Simulation summary

transition-state theory on ωB97M-V//r2SCAN+rVV10 run on amorphous SiO2 surface with an OH density of 4.1 nm⁻², bis(tert-butylimido)bis(dimethylamido)molybdenum adsorbed on a full inhibitor layer of acetic acid (bound by AcOH + OH* → C2H3O2* + H2O; 3.4 per nm²), less one molecule per cell,, 1.45 nm² cell, gas at 10 Pa (remark: not checked against measurements; one patch of a glass that a learned potential made; the slab has a lower form; with estimated vibrations) finished: log10 of the equilibrium fractional coverage by the intact molecule at 250 °C, ignoring reactions = -6.5
transition-state theory on HSE06-D3(BJ)//r2SCAN+rVV10 run on a-Si3N4 slab terminated by NH2 (4.3 nm⁻²) and NH (4.3 nm⁻²), C6H6 adsorbed, 1.16 nm² cell, gas at 10 Pa (remark: not checked against measurements; one patch of a glass that a learned potential made; the slab has a lower form) finished: log10 of the equilibrium fractional coverage by the intact molecule at 250 °C, ignoring reactions = -5.5
transition-state theory on rev-vdW-DF2//r2SCAN+rVV10 run on bare W(110), (cyclopentadienyl)tris(dimethylamido)hafnium adsorbed on a full inhibitor layer of benzaldehyde (bound by benzaldehyde → C7H5O* + ½ H2; 2.0 per nm²), 1.48 nm² cell, gas at 10 Pa (remark: not checked against measurements; with estimated vibrations) finished: log10 of the equilibrium fractional coverage by the intact molecule at 250 °C, ignoring reactions = -8.4